Relaxed structures from a DFT study of these cases:
- atomic O on the Rh(100) surface; 1.7 O atoms/nm²
- subsurface interstitial O under the Rh(100) surface; 1.7 O atoms/nm²
- inward diffusion of O at the Rh(100) surface; 1.7 O atoms/nm²
- outward diffusion of O at the Rh(100) surface; 1.7 O atoms/nm²
- the transition state for diffusion of O into the Rh(100) surface; 1.7 O atoms/nm²

They can include metastable forms, forms that only their symmetry keeps from distorting, and reference structures, such as a clean host or a free molecule. Many lattices were held, and may come from another functional. Learned potentials proposed many of the starting structures, and made any amorphous part.

A slab (1 O and 48 Rh atoms), relaxed in rev-vdW-DF2 with the first 16 atoms held:
49
Lattice="7.6136 0 0 0 7.6136 0 0 0 23" pbc="T T F"
Rh 1.903 0 5.5
Rh 5.71 0 5.5
Rh 0 1.903 5.5
Rh 3.807 1.903 5.5
Rh 1.903 3.807 5.5
Rh 5.71 3.807 5.5
Rh 0 5.71 5.5
Rh 3.807 5.71 5.5
Rh 0 0 7.403
Rh 3.807 0 7.403
Rh 1.903 1.903 7.403
Rh 5.71 1.903 7.403
Rh 0 3.807 7.403
Rh 3.807 3.807 7.403
Rh 1.903 5.71 7.403
Rh 5.71 5.71 7.403
Rh 1.903 0 9.294
Rh 5.71 0 9.29
Rh 0.003 1.907 9.294
Rh 3.804 1.907 9.294
Rh 1.903 3.807 9.3
Rh 5.71 3.807 9.294
Rh 0.003 5.707 9.294
Rh 3.804 5.707 9.294
Rh 3.809 0 11.209
Rh 7.611 0 11.209
Rh 1.903 1.898 11.221
Rh 5.71 1.901 11.209
Rh 3.813 3.807 11.221
Rh 7.608 3.807 11.221
Rh 1.903 5.716 11.221
Rh 5.71 5.713 11.209
Rh 5.71 0 13.065
Rh 0.005 1.909 13.108
Rh 3.802 1.909 13.108
Rh 1.903 3.807 13.116
Rh 0.005 5.705 13.108
Rh 3.802 5.705 13.108
Rh 1.903 0 13.151
Rh 5.71 3.807 13.151
Rh 1.903 1.908 14.943
Rh 0.005 3.807 14.943
Rh 3.802 3.807 14.942
Rh 1.903 5.705 14.942
Rh 3.817 0 14.98
Rh 7.603 0 14.98
Rh 5.71 1.893 14.98
Rh 5.71 5.721 14.98
O 5.712 7.613 15.978

A slab (1 O and 48 Rh atoms), relaxed in rev-vdW-DF2 with the first 16 atoms held:
49
Lattice="7.6136 0 0 0 7.6136 0 0 0 23" pbc="T T F"
Rh 1.903 0 5.5
Rh 5.71 0 5.5
Rh 0 1.903 5.5
Rh 3.807 1.903 5.5
Rh 1.903 3.807 5.5
Rh 5.71 3.807 5.5
Rh 0 5.71 5.5
Rh 3.807 5.71 5.5
Rh 0 0 7.403
Rh 3.807 0 7.403
Rh 1.903 1.903 7.403
Rh 5.71 1.903 7.403
Rh 0 3.807 7.403
Rh 3.807 3.807 7.403
Rh 1.903 5.71 7.403
Rh 5.71 5.71 7.403
Rh 5.711 -0.001 9.299
Rh 3.805 1.904 9.294
Rh 7.611 1.902 9.296
Rh 1.904 3.806 9.294
Rh 5.713 3.808 9.296
Rh 0 5.711 9.299
Rh 3.808 5.713 9.296
Rh 1.902 7.611 9.296
Rh 0.003 0.003 11.216
Rh 3.801 0.007 11.211
Rh 1.904 1.905 11.227
Rh 5.703 1.909 11.211
Rh 0.006 3.801 11.212
Rh 3.805 3.805 11.227
Rh 1.909 5.704 11.212
Rh 5.707 5.707 11.216
Rh 1.909 0.013 13.127
Rh 5.71 0 13.107
Rh 0.013 1.909 13.126
Rh 3.814 1.896 13.127
Rh 1.895 3.814 13.126
Rh 5.697 3.8 13.126
Rh 0 5.71 13.107
Rh 3.801 5.697 13.126
Rh 5.739 1.882 14.944
Rh 7.587 3.827 14.944
Rh 1.883 5.736 14.943
Rh 5.715 5.714 14.94
Rh 3.828 7.585 14.944
Rh 7.609 7.608 14.94
Rh 1.849 1.848 15.049
Rh 3.862 3.861 15.049
O 2.872 2.838 16.295

A slab (1 O and 48 Rh atoms), relaxed in rev-vdW-DF2 with the first 16 atoms held:
49
Lattice="7.6136 0 0 0 7.6136 0 0 0 23" pbc="T T F"
Rh 1.903 0 5.5
Rh 5.71 0 5.5
Rh 0 1.903 5.5
Rh 3.807 1.903 5.5
Rh 1.903 3.807 5.5
Rh 5.71 3.807 5.5
Rh 0 5.71 5.5
Rh 3.807 5.71 5.5
Rh 0 0 7.403
Rh 3.807 0 7.403
Rh 1.903 1.903 7.403
Rh 5.71 1.903 7.403
Rh 0 3.807 7.403
Rh 3.807 3.807 7.403
Rh 1.903 5.71 7.403
Rh 5.71 5.71 7.403
Rh 5.71 0 9.231
Rh 1.903 0 9.308
Rh 0.012 1.916 9.293
Rh 3.794 1.916 9.293
Rh 1.903 3.807 9.313
Rh 5.71 3.807 9.308
Rh 0.012 5.698 9.293
Rh 3.794 5.698 9.293
Rh 0.071 0 11.216
Rh 3.736 0 11.216
Rh 5.71 1.974 11.216
Rh 5.71 5.639 11.216
Rh 1.903 1.913 11.257
Rh 0.01 3.807 11.257
Rh 3.797 3.807 11.257
Rh 1.903 5.7 11.257
O 5.71 7.613 11.898
Rh 1.903 3.807 13.135
Rh 1.903 0 13.188
Rh 3.826 1.884 13.206
Rh 7.595 1.884 13.206
Rh 5.71 3.807 13.188
Rh 3.826 5.729 13.206
Rh 7.595 5.729 13.206
Rh 5.71 -0.001 13.832
Rh 1.903 1.954 15.019
Rh 0.05 3.807 15.019
Rh 3.756 3.807 15.019
Rh 1.903 5.66 15.019
Rh 0.189 0 15.169
Rh 3.617 0 15.169
Rh 5.71 2.092 15.169
Rh 5.71 5.52 15.169

A slab (1 O and 48 Rh atoms), relaxed in rev-vdW-DF2 with the first 16 atoms held:
49
Lattice="7.6136 0 0 0 7.6136 0 0 0 23" pbc="T T F"
Rh 1.903 0 5.5
Rh 5.71 0 5.5
Rh 0 1.903 5.5
Rh 3.807 1.903 5.5
Rh 1.903 3.807 5.5
Rh 5.71 3.807 5.5
Rh 0 5.71 5.5
Rh 3.807 5.71 5.5
Rh 0 0 7.403
Rh 3.807 0 7.403
Rh 1.903 1.903 7.403
Rh 5.71 1.903 7.403
Rh 0 3.807 7.403
Rh 3.807 3.807 7.403
Rh 1.903 5.71 7.403
Rh 5.71 5.71 7.403
Rh 1.903 0.002 9.295
Rh 5.711 0 9.298
Rh 0.001 1.903 9.299
Rh 3.807 1.904 9.294
Rh 1.901 3.807 9.302
Rh 5.709 3.807 9.293
Rh 3.806 5.712 9.302
Rh 7.612 5.71 9.295
Rh 0 0.002 11.214
Rh 3.808 0.002 11.217
Rh 1.914 1.906 11.214
Rh 5.706 1.909 11.222
Rh 3.808 3.806 11.238
Rh 7.612 3.806 11.219
Rh 1.89 5.723 11.199
Rh 5.709 5.699 11.216
Rh 1.917 0.001 13.098
Rh 5.711 0.005 13.081
Rh 3.808 1.897 13.134
Rh 7.611 1.908 13.087
Rh 1.896 3.811 13.088
Rh 5.714 3.804 13.142
Rh 0.001 5.704 13.105
Rh 3.801 5.716 13.078
Rh 1.89 5.735 14.949
Rh 5.802 1.815 15.01
Rh 0.07 3.786 14.96
Rh 3.849 7.535 14.965
Rh 0.949 0.948 15.208
Rh 6.642 6.685 15.215
Rh 2.709 2.864 15.295
Rh 4.723 4.915 15.294
O 4.546 3.079 15.976

A slab (1 O and 48 Rh atoms), relaxed in rev-vdW-DF2 with the first 16 atoms held:
49
Lattice="7.6136 0 0 0 7.6136 0 0 0 23" pbc="T T F"
Rh 1.903 0 5.5
Rh 5.71 0 5.5
Rh 0 1.903 5.5
Rh 3.807 1.903 5.5
Rh 1.903 3.807 5.5
Rh 5.71 3.807 5.5
Rh 0 5.71 5.5
Rh 3.807 5.71 5.5
Rh 0 0 7.403
Rh 3.807 0 7.403
Rh 1.903 1.903 7.403
Rh 5.71 1.903 7.403
Rh 0 3.807 7.403
Rh 3.807 3.807 7.403
Rh 1.903 5.71 7.403
Rh 5.71 5.71 7.403
Rh 1.903 0 9.293
Rh 5.71 0.004 9.295
Rh 3.805 1.902 9.301
Rh 7.61 1.902 9.295
Rh 1.907 3.807 9.295
Rh 5.711 3.808 9.302
Rh 0 5.71 9.293
Rh 3.806 5.706 9.296
Rh 7.606 0.009 11.211
Rh 1.901 1.905 11.209
Rh 5.713 1.9 11.225
Rh 0.004 3.803 11.207
Rh 3.803 3.809 11.225
Rh 1.912 5.703 11.211
Rh 5.706 5.714 11.208
Rh 3.809 7.61 11.21
Rh 5.709 0.006 13.137
Rh 3.754 1.851 13.116
Rh 7.612 1.907 13.137
Rh 1.909 3.805 13.138
Rh 5.762 3.858 13.11
Rh 3.809 5.709 13.136
Rh 7.612 5.708 13.066
Rh 1.902 7.613 13.072
O 4.76 2.851 14.541
Rh 1.827 5.781 14.935
Rh 0.073 7.539 14.934
Rh 1.89 1.89 14.973
Rh 0.015 3.824 14.974
Rh 5.73 5.726 14.973
Rh 3.792 7.599 14.975
Rh 6.022 1.62 15.399
Rh 3.537 4.126 15.392

A slab (1 O and 48 Rh atoms), relaxed in rev-vdW-DF2 with the first 16 atoms held:
49
Lattice="7.6136 0 0 0 7.6136 0 0 0 23" pbc="T T F"
Rh 1.903 0 5.5
Rh 5.71 0 5.5
Rh 0 1.903 5.5
Rh 3.807 1.903 5.5
Rh 1.903 3.807 5.5
Rh 5.71 3.807 5.5
Rh 0 5.71 5.5
Rh 3.807 5.71 5.5
Rh 0 0 7.403
Rh 3.807 0 7.403
Rh 1.903 1.903 7.403
Rh 5.71 1.903 7.403
Rh 0 3.807 7.403
Rh 3.807 3.807 7.403
Rh 1.903 5.71 7.403
Rh 5.71 5.71 7.403
Rh 1.907 0.004 9.307
Rh 5.682 0.006 9.286
Rh 3.802 1.898 9.313
Rh 7.608 1.931 9.286
Rh 1.908 3.778 9.284
Rh 5.716 3.812 9.313
Rh 3.836 5.706 9.284
Rh 7.61 5.706 9.307
Rh 7.475 0.139 11.11
Rh 2.042 5.572 11.107
Rh 3.815 0.006 11.266
Rh 1.909 1.913 11.264
Rh 5.678 1.936 11.264
Rh 3.838 3.776 11.264
Rh 7.608 3.798 11.266
Rh 5.701 5.705 11.264
O 0.953 6.661 12.252
Rh 0.008 1.899 13.192
Rh 3.831 1.93 13.196
Rh 1.894 3.813 13.194
Rh 5.684 3.783 13.196
Rh 3.801 5.719 13.193
Rh 5.715 7.605 13.192
Rh 2.045 0.141 13.405
Rh 7.472 5.569 13.405
Rh 5.723 1.89 15.043
Rh 3.793 3.821 15.044
Rh 3.889 0.037 15.113
Rh 7.595 0.019 15.062
Rh 1.941 1.982 15.113
Rh 7.577 3.724 15.113
Rh 1.919 5.695 15.064
Rh 5.632 5.673 15.113

A slab (1 O and 48 Rh atoms), relaxed in rev-vdW-DF2 with the first 16 atoms held:
49
Lattice="7.6136 0 0 0 7.6136 0 0 0 23" pbc="T T F"
Rh 1.903 0 5.5
Rh 5.71 0 5.5
Rh 0 1.903 5.5
Rh 3.807 1.903 5.5
Rh 1.903 3.807 5.5
Rh 5.71 3.807 5.5
Rh 0 5.71 5.5
Rh 3.807 5.71 5.5
Rh 0 0 7.403
Rh 3.807 0 7.403
Rh 1.903 1.903 7.403
Rh 5.71 1.903 7.403
Rh 0 3.807 7.403
Rh 3.807 3.807 7.403
Rh 1.903 5.71 7.403
Rh 5.71 5.71 7.403
Rh 1.95 0 9.28
Rh 5.663 0 9.279
Rh 3.807 1.912 9.318
Rh 0 1.95 9.279
Rh 1.911 3.807 9.318
Rh 5.702 3.807 9.318
Rh 0 5.664 9.28
Rh 3.807 5.702 9.318
Rh 0 0 10.923
Rh 3.807 0 11.256
Rh 1.908 1.907 11.266
Rh 5.707 1.907 11.265
Rh 0 3.806 11.256
Rh 3.806 3.807 11.265
Rh 1.907 5.706 11.266
Rh 5.707 5.706 11.266
O 0.001 7.613 12.818
Rh 3.807 1.918 13.196
Rh 1.919 3.806 13.196
Rh 5.695 3.806 13.195
Rh 3.807 5.695 13.196
Rh 1.998 0.001 13.284
Rh 5.616 0.001 13.284
Rh 7.613 1.998 13.284
Rh 0 5.616 13.284
Rh 3.806 3.808 15.043
Rh 3.807 0 15.083
Rh 1.932 1.932 15.096
Rh 5.68 1.934 15.097
Rh 0 3.807 15.082
Rh 1.931 5.683 15.097
Rh 5.682 5.681 15.096
Rh 7.611 0.002 15.25

A slab (1 O and 48 Rh atoms), relaxed in rev-vdW-DF2 with the first 16 atoms held:
49
Lattice="7.6136 0 0 0 7.6136 0 0 0 23" pbc="T T F"
Rh 1.903 0 5.5
Rh 5.71 0 5.5
Rh 0 1.903 5.5
Rh 3.807 1.903 5.5
Rh 1.903 3.807 5.5
Rh 5.71 3.807 5.5
Rh 0 5.71 5.5
Rh 3.807 5.71 5.5
Rh 0 0 7.403
Rh 3.807 0 7.403
Rh 1.903 1.903 7.403
Rh 5.71 1.903 7.403
Rh 0 3.807 7.403
Rh 3.807 3.807 7.403
Rh 1.903 5.71 7.403
Rh 5.71 5.71 7.403
Rh 1.903 0 9.295
Rh 5.712 0 9.288
Rh 0.001 1.904 9.296
Rh 3.804 1.898 9.3
Rh 1.907 3.807 9.301
Rh 5.71 3.807 9.307
Rh 0.001 5.709 9.296
Rh 3.804 5.716 9.3
Rh 0.009 0 11.195
Rh 3.816 0 11.219
Rh 1.893 1.909 11.212
Rh 5.728 1.896 11.204
Rh 3.803 3.807 11.18
Rh 7.584 3.807 11.238
Rh 1.893 5.704 11.212
Rh 5.728 5.717 11.204
Rh 1.924 0 13.084
Rh 5.734 0 13.06
Rh 3.834 1.914 13.111
Rh 7.597 1.931 13.118
Rh 1.871 3.807 13.101
Rh 3.834 5.7 13.111
Rh 7.597 5.683 13.119
O 4.862 3.806 13.371
Rh 6.561 3.806 14.533
Rh 0.108 0 14.946
Rh 3.606 0 14.996
Rh 1.884 1.928 14.954
Rh 1.885 5.686 14.954
Rh 5.662 1.523 15.143
Rh 3.855 3.807 15.062
Rh 5.663 6.089 15.142
Rh 0.806 3.807 16.069
